First-principles data

MgCoTi2O6 [R3, rhombohedral], constrained to the MgMnTi2O6 lattice by PBE+U => magnetization M 0.30 Bohr magnetons per atom